1. InGa₃Se₂S₂ in #156, Sn on the In site (Sn_In), 1 in 4: PBE+D3(BJ) ΔE_sub 1.2 eV